Calculated properties

compound	symmetry	case	functional	remark	result
Zr₆GeSb₂	P31m	neutral zirconium on the antimony site, cell size N_atoms = 27	rev-vdW-DF2	-	density of states N(E) averaged over approximately EF ± 0.4 eV 0.760 states/eV per atom
Mo₃WP₆As₂	Cm	-	optB88-vdW	-	density of states N(E) averaged over approximately EF ± 0.4 eV 0.201 states/eV per atom
Mg₄As₃	I-43d	-	MS0	-	density of states N(E) averaged over approximately EF ± 0.4 eV 0.486 states/eV per atom
CuAgMg	P4/nmm	-	r2SCAN	-	density of states N(E) averaged over approximately EF ± 0.4 eV 0.267 states/eV per atom
Y₆As₂Sb₃Bi	P-1	neutral bismuth on the antimony site (site 1 of 2), cell size N_atoms = 36	HSE06	-	density of states N(E) averaged over approximately EF ± 0.4 eV 0.096 states/eV per atom
W₅NbTa₄	Cmmm	-	r2SCAN+SOC	-	density of states N(E) averaged over approximately EF ± 0.4 eV 0.701 states/eV per atom
WNbS₃Se	-	bromine atom occupying a selenium lattice site in a sheet, 1 of 6 replaced	HSE06	-	density of states N(E) averaged over approximately EF ± 0.4 eV 0.264 states/eV per atom
Ti₂CuTe₄	I4₁/amd	indium atom occupying a copper lattice site, 1 of 4 replaced	PBEsol	-	density of states N(E) averaged over approximately EF ± 0.4 eV 0.702 states/eV per atom; spin polarisation in the vicinity of the Fermi level 33.77 %; net μ_spin per cell 4.059 μB; largest atomic spin magnetic moment 0.485 μB
In₄Au₃La	P4/mmm	palladium atom occupying a gold lattice site (5-fold site), 1 of 12 replaced	r2SCAN	-	density of states N(E) averaged over approximately EF ± 0.4 eV 0.418 states/eV per atom
Ir₃Ti₅	P6₃/mcm	neutral hydrogen interstitial defect, cell size N_atoms = 32	r2SCAN	-	density of states N(E) averaged over approximately EF ± 0.4 eV 0.965 states/eV per atom
CsCl-type AlIr	-	molybdenum atom occupying an aluminum lattice site, 1 of 16 replaced	PBEsol	-	density of states N(E) averaged over approximately EF ± 0.4 eV 0.510 states/eV per atom; spin polarisation in the vicinity of the Fermi level 19.00 %; net μ_spin per cell 2.329 μB; largest atomic spin magnetic moment 1.296 μB
triclinic copper tungstate	-	rhodium atom occupying a copper lattice site, 1 of 4 replaced	PBEsol	not the ground state	density of states N(E) averaged over approximately EF ± 0.4 eV 0.355 states/eV per atom; spin polarisation in the vicinity of the Fermi level -59.58 %; net μ_spin per cell 2 μB; largest atomic spin magnetic moment 0.492 μB
Zn₄ScLa₃	P4/mmm	-	OFR2	-	density of states N(E) averaged over approximately EF ± 0.4 eV 1.008 states/eV per atom
Fe₁₃Ge₃	Pm-3m	cobalt atom occupying a germanium lattice site, 1 of 6 replaced	r2SCAN+rVV10	-	density of states N(E) averaged over approximately EF ± 0.4 eV 0.580 states/eV per atom; spin polarisation in the vicinity of the Fermi level -38.82 %; net μ_spin per cell 68.92 μB; largest atomic spin magnetic moment 2.861 μB
In₉Sc₂Ca	P4/mmm	neutral native calcium interstitial, cell size N_atoms = 24	HSE06	-	density of states N(E) averaged over approximately EF ± 0.4 eV 0.376 states/eV per atom
CoRu₅W₂	Amm2	zirconium atom occupying a tungsten lattice site (site 1 of 2), 1 of 8 replaced	PBEsol	-	density of states N(E) averaged over approximately EF ± 0.4 eV 1.016 states/eV per atom